Simulation summary

tetragonal FeCoNi2 (space group #123), +1% isotropic strain within the (001) plane by DFT (r2SCAN) -> strain perpendicular to the (001) plane -0.972 %
K2NiF4-type Ba2SnO4, -1.6% isotropic strain within the (001) plane by DFT (r2SCAN) -> strain perpendicular to the (001) plane 1.213 %
tetragonal ScInN2 (space group #129), -0.75% isotropic strain within the (001) plane by DFT (r2SCAN) -> strain perpendicular to the (001) plane 0.635 %
BeGaAlSe4 (space group I-4), +1.6% biaxial strain in the (001) plane by hybrid DFT (HSE06) -> strain perpendicular to the (001) plane -1.489 %
tetragonal NbRh2Al3 (space group #123), -1% isotropic strain within the (001) plane by DFT (r2SCAN) -> strain perpendicular to the (001) plane 1.050 %
tetragonal TaFePtPd (space group #119), -2% isotropic strain within the (001) plane by DFT (r2SCAN) -> strain perpendicular to the (001) plane 2.094 %
tetragonal Ga3AlN4 (space group #121), -1.2% isotropic strain within the (001) plane by DFT (r2SCAN) -> strain perpendicular to the (001) plane 1.292 %
tetragonal AgMn2InTe4 (space group #121), -1.5% isotropic strain within the (001) plane by hybrid DFT (HSE06) -> strain perpendicular to the (001) plane 1.976 %
HP3-SiS2, -1.6% isotropic strain within the (001) plane by DFT (r2SCAN) -> strain perpendicular to the (001) plane 1.715 %
tetragonal Sr2GeO4 (space group #139), +1% isotropic strain within the (001) plane by DFT (r2SCAN) -> strain perpendicular to the (001) plane -0.657 %
stannite Cu2ZnGeSe4 (space group I-42m), -1% biaxial strain in the (001) plane by DFT (r2SCAN) -> strain perpendicular to the (001) plane 1.195 %
tetragonal BaCu2S2 (space group #141), -2% isotropic strain within the (001) plane by DFT (r2SCAN) -> strain perpendicular to the (001) plane 1.262 %
Nb3Pd2 (space group I4/mmm), +3% biaxial strain in the (001) plane by DFT (r2SCAN) -> strain perpendicular to the (001) plane -2.363 %
tetragonal Bi3S3O2 (space group #139), +1.6% isotropic strain within the (001) plane by r²SCAN+D3(BJ) -> strain perpendicular to the (001) plane -1.159 %
Nb3Au2 (space group I4/mmm), +2.4% biaxial strain in the (001) plane by DFT (r2SCAN) -> strain perpendicular to the (001) plane -2.096 %
tetragonal MgLa2SiO6 (space group #87), +1.2% isotropic strain within the (001) plane by DFT (r2SCAN) -> strain perpendicular to the (001) plane -0.811 %
tetragonal ZnHfN2 (space group #122), +0.8% isotropic strain within the (001) plane by DFT (r2SCAN) -> strain perpendicular to the (001) plane -0.976 %
Gd2BiO2 (space group I4/mmm), -2% biaxial strain in the (001) plane by DFT (PBEsol) -> strain perpendicular to the (001) plane 1.392 %
tetragonal TaNbCo2Si2 (space group #115), +0.75% isotropic strain within the (001) plane by DFT (r2SCAN) -> strain perpendicular to the (001) plane -0.515 %
tetragonal Be2ZnHgS4 (space group #111), -0.5% isotropic strain within the (001) plane by DFT (r2SCAN) -> strain perpendicular to the (001) plane 0.516 %
SrLa2S2F4 (space group I4/mmm), +1% biaxial strain in the (001) plane by hybrid DFT (HSE06) -> strain perpendicular to the (001) plane -0.879 %
tetragonal Li2CdI4 (space group #111), -1.2% isotropic strain within the (001) plane by DFT (r2SCAN) -> strain perpendicular to the (001) plane 1.507 %
tetragonal SiGe3O8 (space group #81), -2.4% isotropic strain within the (001) plane by hybrid DFT (HSE06) -> strain perpendicular to the (001) plane 1.667 %
tetragonal LaAg2GeSi (space group #107), +2.4% isotropic strain within the (001) plane by DFT (r2SCAN) -> strain perpendicular to the (001) plane -2.131 %
tetragonal BaGaAlSe4 (space group #125), +1.5% isotropic strain within the (001) plane by hybrid DFT (HSE06) -> strain perpendicular to the (001) plane -0.513 %
Y2ScInN4 (space group P4mm), -2% biaxial strain in the (001) plane by DFT (r2SCAN) -> strain perpendicular to the (001) plane 1.797 %
tetragonal TiIrRhIn (space group #119), -0.5% isotropic strain within the (001) plane by DFT (r2SCAN) -> strain perpendicular to the (001) plane 0.542 %
tetragonal Ti2Ni (space group #139), -1.2% isotropic strain within the (001) plane by DFT (r2SCAN) -> strain perpendicular to the (001) plane 1.643 %
tetragonal BaRuAs (space group #129), -2% isotropic strain within the (001) plane by DFT (r2SCAN) -> strain perpendicular to the (001) plane 1.571 %
tetragonal Co4Rh (space group #87), -1% isotropic strain within the (001) plane by DFT (r2SCAN) -> strain perpendicular to the (001) plane 1.341 %
tetragonal AgHg2BSe4 (space group #82), +1.6% isotropic strain within the (001) plane by DFT (r2SCAN) -> strain perpendicular to the (001) plane -2.228 %
tetragonal InGa2AlP4 (space group #111), +1% isotropic strain within the (001) plane by DFT (r2SCAN) -> strain perpendicular to the (001) plane -0.923 %